## P42/nmc tetragonal HfO2 containing 12.5% titanium on the metal sites, epitaxial constraint: polar phase (111), biaxial strain -2%, orientation of lowest energy for this phase, 1 SQS, Hf28Ti4O64
r2SCAN results
remark: the same calculation in r2SCAN+rVV10 missed its lab check; the tetragonal cell is distorted, and is tetragonal only on average
relative energy (polar Pca2_1 film = 0): 7.1 meV per formula unit

## antipolar orthorhombic (Pbca) HfO2 with Gd on 12.5% of the cation sites and compensating vacancies on 3.12% of the O sites, clamped to the polar phase's (111) plane at -2% biaxial strain, in its own lowest orientation, one quasi-random Hf28Gd4O62 cell
LDA results
remark: not checked against measurements
relative energy (polar Pca2_1 film = 0): 3.4 meV per formula unit

## Y-substituted polar orthorhombic HfO2 with Y on 12.5% of cation sites and 3.12% of the O sites vacant to compensate it, epitaxial constraint: polar phase (001), biaxial strain -2%, orientation of lowest energy for this phase, 1 SQS, Hf28Y4O62
LDA results
remark: not checked against measurements
relative energy (polar Pca2_1 film = 0): -24.9 meV per formula unit

## o-ZrO2 (Pca2₁, polar) with 1.56% of O sites vacant and uncompensated, in its most stable orientation for a coherent match to the (001) plane of the polar polymorph under +2% biaxial strain, Zr32O63 supercell
HSE06 on r2SCAN+rVV10 geometries results
remark: not checked against measurements
relative energy (polar Pca2_1 film = 0): -10.5 meV per formula unit

## P21/c Hf0.5Zr0.5O2 with 6.25% of the cations replaced by Ba, charge-balanced by O vacancies at 3.12% site concentration, epitaxial constraint: polar phase (111), biaxial strain 0%, orientation of lowest energy for this phase, 1 SQS, Hf15Zr15Ba2O62
PBEsol results
remark: not checked against measurements
relative energy (polar Pca2_1 film = 0): 56.2 meV per formula unit

## P21/c ZrO2 with 6.25% of the cations replaced by Ga, charge-balanced by O vacancies at 1.56% site concentration, epitaxial constraint: polar phase (111), biaxial strain +2%, orientation of lowest energy for this phase, 1 SQS, Zr30Ga2O63
LDA results
remark: not checked against measurements
relative energy (polar Pca2_1 film = 0): 5.0 meV per formula unit

## antipolar Pbca phase of Hf0.5Zr0.5O2 with 6.25% Sn substitution on the cation sublattice, epitaxial constraint: polar phase (111), biaxial strain -2%, orientation of lowest energy for this phase, 1 SQS, Hf15Zr15Sn2O64
r2SCAN+rVV10 results
remark: not checked against measurements
relative energy (polar Pca2_1 film = 0): -24.8 meV per formula unit

## tetragonal (P42/nmc) Hf0.5Zr0.5O2 with uncompensated vacancies on 1.56% of the O sites, clamped to the polar phase's (111) plane at 0% biaxial strain, in its own lowest orientation, one quasi-random Hf16Zr16O63 cell
r2SCAN+rVV10 results
remark: this method missed its lab check
relative energy (polar Pca2_1 film = 0): 52.1 meV per formula unit

## (Al, Ta)-codoped t-ZrO2 (P42/nmc) with dopants on 6.25% and 6.25% of cation sites, respectively, epitaxial constraint: polar phase (001), biaxial strain -2%, orientation of lowest energy for this phase, 1 SQS, Zr28Al2Ta2O64
r2SCAN results
remark: the same calculation in r2SCAN+rVV10 missed its lab check
relative energy (polar Pca2_1 film = 0): 5.8 meV per formula unit

## antipolar orthorhombic (Pbca) Hf0.5Zr0.5O2 with N on 3.12% of the anion sites and compensating vacancies on 1.56% of the O sites, clamped to the polar phase's (001) plane at 0% biaxial strain, in its own lowest orientation, one quasi-random Hf16Zr16O61N2 cell
r2SCAN+rVV10 results
remark: not checked against measurements
relative energy (polar Pca2_1 film = 0): -11.8 meV per formula unit

## Sr-substituted polar orthorhombic ZrO2 with Sr on 6.25% of cation sites and 3.12% of the O sites vacant to compensate it, epitaxial constraint: polar phase (001), biaxial strain -2%, orientation of lowest energy for this phase, 1 SQS, Zr30Sr2O62
LDA results
remark: not checked against measurements
relative energy (polar Pca2_1 film = 0): -24.1 meV per formula unit

## polar orthorhombic HfO2 (space group 29) with a cation-site Sn fraction of 6.25%, epitaxial constraint: polar phase (001), biaxial strain 0%, orientation of lowest energy for this phase, 1 SQS, Hf30Sn2O64
LDA results
remark: not checked against measurements
relative energy (polar Pca2_1 film = 0): 0.0 meV per formula unit

## antipolar orthorhombic (Pbca) ZrO2 with Gd on 12.5% of the cation sites and compensating vacancies on 3.12% of the O sites, clamped to the polar phase's (111) plane at 0% biaxial strain, in its own lowest orientation, one quasi-random Zr28Gd4O62 cell
LDA results
remark: not checked against measurements; a more distorted form of the stress-free polar phase is lower
relative energy (polar Pca2_1 film = 0): -19.6 meV per formula unit

## Ba-substituted polar orthorhombic Hf0.5Zr0.5O2 with Ba on 3.12% of cation sites and 1.56% of the O sites vacant to compensate it, epitaxial constraint: polar phase (001), biaxial strain +1%, orientation of lowest energy for this phase, 1 SQS, Zr16Hf15BaO63
PBEsol results
remark: not checked against measurements
relative energy (polar Pca2_1 film = 0): -5.2 meV per formula unit

## In-substituted polar orthorhombic HfO2 with In on 6.25% of cation sites and 1.56% of the O sites vacant to compensate it, epitaxial constraint: polar phase (001), biaxial strain 0%, orientation of lowest energy for this phase, 1 SQS, Hf30In2O63
r2SCAN+rVV10 results
remark: not checked against measurements
relative energy (polar Pca2_1 film = 0): 0.0 meV per formula unit

## polar orthorhombic ZrO2 (space group 29) with a cation-site Sn fraction of 6.25%, epitaxial constraint: polar phase (111), biaxial strain -2%, orientation of lowest energy for this phase, 1 SQS, Zr30Sn2O64
PBEsol results
remark: not checked against measurements
relative energy (polar Pca2_1 film = 0): -0.4 meV per formula unit

## Al/Ta-codoped Hf0.5Zr0.5O2 in the antipolar Pbca phase, 6.25 cation% Al and 6.25 cation% Ta, epitaxial constraint: polar phase (001), biaxial strain -2%, orientation of lowest energy for this phase, 1 SQS, Hf14Zr14Al2Ta2O64
PBEsol results
remark: not checked against measurements
relative energy (polar Pca2_1 film = 0): -13.4 meV per formula unit

## ZrO2, tetragonal, S.G. P42/nmc, N on 3.12% of anion sites, compensating O vacancies on 1.56% of O sites, in its most stable orientation for a coherent match to the (001) plane of the polar polymorph under -2% biaxial strain, Zr32O61N2 supercell
r2SCAN+rVV10 results
remark: this method missed its lab check
relative energy (polar Pca2_1 film = 0): -0.3 meV per formula unit

## La:HfO2 in the antipolar Pbca phase, 6.25 cation% La, with compensating V_O on 1.56% of O sites, epitaxial constraint: polar phase (111), biaxial strain +3%, orientation of lowest energy for this phase, 1 SQS, Hf30La2O63
LDA results
remark: not checked against measurements
relative energy (polar Pca2_1 film = 0): -15.0 meV per formula unit

## La:HfO2 in the antipolar Pbca phase, 12.5 cation% La, with compensating V_O on 3.12% of O sites, epitaxial constraint: polar phase (001), biaxial strain +2%, orientation of lowest energy for this phase, 1 SQS, Hf28La4O62
HSE06 on r2SCAN+rVV10 geometries results
remark: not checked against measurements; the polar phase is strongly distorted
relative energy (polar Pca2_1 film = 0): -0.5 meV per formula unit

## Y:HfO2 in the antipolar Pbca phase, 6.25 cation% Y, with compensating V_O on 1.56% of O sites, epitaxial constraint: polar phase (111), biaxial strain +1%, orientation of lowest energy for this phase, 1 SQS, Hf30Y2O63
PBEsol results
remark: not checked against measurements
relative energy (polar Pca2_1 film = 0): -9.1 meV per formula unit

## tetragonal (P42/nmc) phase of HfO2 doped with Sc on 6.25% of cation sites, with 1.56% of the O sites vacant for charge compensation, epitaxial constraint: polar phase (111), biaxial strain +3%, orientation of lowest energy for this phase, 1 SQS, Hf30Sc2O63
PBEsol results
remark: the same calculation in r2SCAN+rVV10 missed its lab check; the tetragonal cell is distorted, and is tetragonal only on average
relative energy (polar Pca2_1 film = 0): -0.3 meV per formula unit

## monoclinic P21/c HfO2 doped with 12.5% Ce on the cation sites, epitaxial constraint: polar phase (001), biaxial strain +2%, orientation of lowest energy for this phase, 1 SQS, Hf28Ce4O64
PBEsol results
remark: not checked against measurements
relative energy (polar Pca2_1 film = 0): -64.7 meV per formula unit

## tetragonal ZrO2 (P42/nmc), epitaxially strained to the (011) plane of the polar phase at 0% biaxial strain, in its own lowest-energy orientation
r2SCAN results
remark: the same calculation in r2SCAN+rVV10 missed its lab check
relative energy (polar Pca2_1 film = 0): 34.1 meV per formula unit

## tetragonal (P42/nmc) phase of ZrO2 doped with Al on 12.5% of cation sites, with 3.12% of the O sites vacant for charge compensation, epitaxial constraint: polar phase (001), biaxial strain -2%, orientation of lowest energy for this phase, 1 SQS, Zr28Al4O62
HSE06 on r2SCAN+rVV10 geometries results
remark: the same calculation in r2SCAN+rVV10 missed its lab check; the polar phase is strongly distorted; the tetragonal cell is distorted, and is tetragonal only on average
relative energy (polar Pca2_1 film = 0): -27.6 meV per formula unit

## tetragonal (P42/nmc) phase of Hf0.5Zr0.5O2 doped with Y on 12.5% of cation sites, with 3.12% of the O sites vacant for charge compensation, epitaxial constraint: polar phase (111), biaxial strain 0%, orientation of lowest energy for this phase, 1 SQS, Hf14Zr14Y4O62
r2SCAN results
remark: the same calculation in r2SCAN+rVV10 missed its lab check; the tetragonal cell is distorted, and is tetragonal only on average
relative energy (polar Pca2_1 film = 0): -15.2 meV per formula unit

## tetragonal (P42/nmc) phase of HfO2 doped with Ba on 6.25% of cation sites, with 3.12% of the O sites vacant for charge compensation, epitaxial constraint: polar phase (111), biaxial strain 0%, orientation of lowest energy for this phase, 1 SQS, Hf30Ba2O62
PBEsol results
remark: the same calculation in r2SCAN+rVV10 missed its lab check; the tetragonal cell is distorted, and is tetragonal only on average
relative energy (polar Pca2_1 film = 0): 1.6 meV per formula unit

## polar orthorhombic (Pca21) Hf0.5Zr0.5O2 with uncompensated vacancies on 3.12% of the O sites, clamped to the polar phase's (111) plane at 0% biaxial strain, in its own lowest orientation, one quasi-random Hf16Zr16O62 cell
PBEsol results
remark: not checked against measurements
relative energy (polar Pca2_1 film = 0): 0.0 meV per formula unit

## P21/c Hf0.5Zr0.5O2 with 6.25% of the cations replaced by Er, charge-balanced by O vacancies at 1.56% site concentration, epitaxial constraint: polar phase (001), biaxial strain +2%, orientation of lowest energy for this phase, 1 SQS, Hf15Zr15Er2O63
r2SCAN+rVV10 results
remark: not checked against measurements
relative energy (polar Pca2_1 film = 0): -62.0 meV per formula unit

## P21/c Hf0.5Zr0.5O2 with 6.25% of the cations replaced by Mg, charge-balanced by O vacancies at 3.12% site concentration, epitaxial constraint: polar phase (111), biaxial strain +2%, orientation of lowest energy for this phase, 1 SQS, Hf15Zr15Mg2O62
PBEsol results
remark: not checked against measurements
relative energy (polar Pca2_1 film = 0): -5.5 meV per formula unit

## Al-substituted polar orthorhombic Hf0.5Zr0.5O2 with Al on 12.5% of cation sites and 3.12% of the O sites vacant to compensate it, epitaxial constraint: polar phase (001), biaxial strain 0%, orientation of lowest energy for this phase, 1 SQS, Hf14Zr14Al4O62
PBEsol results
remark: not checked against measurements; a more distorted form of the stress-free polar phase is lower; the best-oriented polar phase is strongly distorted
relative energy (polar Pca2_1 film = 0): 0.0 meV per formula unit

## antipolar orthorhombic (Pbca) HfO2 with Sc on 12.5% of the cation sites and compensating vacancies on 3.12% of the O sites, clamped to the polar phase's (111) plane at +2% biaxial strain, in its own lowest orientation, one quasi-random Hf28Sc4O62 cell
r2SCAN+rVV10 results
remark: not checked against measurements
relative energy (polar Pca2_1 film = 0): -5.7 meV per formula unit